DFT results

## La12Cu5AlSi3Te3S25 (space group P1)
HSE06 results
computed band gap: 2.22 eV